First-principles data

the Ag-doped Σ9 (221)[1-10] symmetric tilt grain boundary in bcc Mo (dopant on Mo site, 1.12 dopant atoms/nm²) was studied in LAK + Landauer transport (remark: the same calculation in r2SCAN missed its lab check on pure metals' clean boundaries; may not be converged), where its impurity-induced excess boundary resistance (resistance × area) equals 0.002 fΩ m², its specific resistance equals 0.946 fΩ m², its mean reflection coefficient for electrons equals 52.1 % and its G/A (Landauer) equals 0.5512 ×10¹⁵ S/m². Within PBEsol + Landauer transport, S replacing Ni at a (101) twin boundary in NiSi (MnP-type) (solute coverage 0.99 atoms/nm²) (remark: the same calculation in r2SCAN missed its lab check on pure metals' clean boundaries; a lower structure may exist; may not be converged) is found to have an impurity-induced excess boundary resistance (resistance × area) of -0.060 fΩ m², a specific resistance of 1.54 fΩ m², a mean reflection coefficient for electrons of 49.4 % and a G/A (Landauer) of 0.3198 ×10¹⁵ S/m². Within LAK + Landauer transport, Si-decorated Σ7 (21-30)[0001] STGB of HCP Ru (dopant on Ru site, 1.64 dopant atoms/nm²) (remark: the same calculation in r2SCAN missed its lab check on pure metals' clean boundaries; the solute changed the boundary's structure; may not be converged) is found to have an impurity-induced excess boundary resistance (resistance × area) of 0.114 fΩ m², a specific resistance of 0.692 fΩ m², a mean reflection coefficient for electrons of 50.4 % and a G/A (Landauer) of 0.7282 ×10¹⁵ S/m². N solute at the fcc Cu Σ3 (112)[1-10] STGB (at interstitial sites, 1.6 atoms nm⁻² of solute) was studied in LAK + Landauer transport (remark: the same calculation in r2SCAN missed its lab check on pure metals' clean boundaries; may not be converged), where its impurity-induced excess boundary resistance (resistance × area) equals 0.262 fΩ m², its specific resistance equals 0.371 fΩ m², its mean reflection coefficient for electrons equals 29.4 % and its G/A (Landauer) equals 0.7931 ×10¹⁵ S/m². Within r2SCAN + Landauer transport, P at the Σ11 (113) symmetric tilt boundary about [1-10] in fcc Rh (at interstitial sites, 2.78 atoms nm⁻² of solute) (remark: this method missed its lab check on pure metals' clean boundaries; may not be converged) is found to have an impurity-induced excess boundary resistance (resistance × area) of 0.094 fΩ m², a specific resistance of 0.288 fΩ m², a mean reflection coefficient for electrons of 40.5 % and a G/A (Landauer) of 1.405 ×10¹⁵ S/m². Within PBEsol + Landauer transport, RuAl (CsCl structure) Σ3 (111)[1-10] STGB containing Ru substituted for Al (solute coverage 6.49 atoms/nm²) (remark: the same calculation in r2SCAN missed its lab check on pure metals' clean boundaries; may not be converged) is found to have an impurity-induced excess boundary resistance (resistance × area) of -0.25 fΩ m², a specific resistance of 1.25 fΩ m², a mean reflection coefficient for electrons of 63.4 % and a G/A (Landauer) of 0.5080 ×10¹⁵ S/m². Ru_Ni at the Σ5(310)[001] STGB in NiAl (CsCl structure) (solute coverage 3.86 atoms/nm²) was studied in r2SCAN + Landauer transport (remark: this method missed its lab check on pure metals' clean boundaries; may not be converged), where its impurity-induced excess boundary resistance (resistance × area) equals 0.067 fΩ m², its specific resistance equals 0.641 fΩ m², its mean reflection coefficient for electrons equals 39.1 % and its G/A (Landauer) equals 0.6095 ×10¹⁵ S/m². Within r2SCAN + Landauer transport, P at the Σ9 (221)[1-10] symmetric tilt boundary in face-centred cubic Ir (at interstitial sites, 4.51 atoms nm⁻² of solute) (remark: this method missed its lab check on pure metals' clean boundaries; may not be converged) is found to have an impurity-induced excess boundary resistance (resistance × area) of 0.061 fΩ m², a specific resistance of 0.695 fΩ m², a mean reflection coefficient for electrons of 57.6 % and a G/A (Landauer) of 0.8287 ×10¹⁵ S/m². Within r2SCAN + Landauer transport, interstitial C at the (211) twin boundary in θ-CuAl2 (solute coverage 1.36 atoms/nm²) (remark: this method missed its lab check on pure metals' clean boundaries; may include another fault beside the boundary; may not be converged) is found to have an impurity-induced excess boundary resistance (resistance × area) of 0.109 fΩ m², a specific resistance of 1.02 fΩ m², a mean reflection coefficient for electrons of 49.3 % and a G/A (Landauer) of 0.4824 ×10¹⁵ S/m². Within r2SCAN + Landauer transport, interstitial O at the (011) twin boundary of C54-TiSi2 (coverage of 3.53 solute atoms per nm², with c the longest axis and a the shortest) (remark: this method missed its lab check on pure metals' clean boundaries) is found to have an impurity-induced excess boundary resistance (resistance × area) of 0.842 fΩ m², a specific resistance of 1.67 fΩ m², a mean reflection coefficient for electrons of 50.5 % and a G/A (Landauer) of 0.3031 ×10¹⁵ S/m². Within LAK + Landauer transport, the oxygen-containing Σ = 3 (111)[1-10] symmetrical tilt (coherent twin) boundary in face-centred cubic Al (at interstitial sites, 1.21 atoms nm⁻² of solute) (remark: the same calculation in r2SCAN missed its lab check on pure metals' clean boundaries; the solute hardly binds there; the solute's site lies off the boundary plane; may not be converged) is found to have an impurity-induced excess boundary resistance (resistance × area) of 0.058 fΩ m², a specific resistance of 0.192 fΩ m², a mean reflection coefficient for electrons of 20.9 % and a G/A (Landauer) of 1.086 ×10¹⁵ S/m².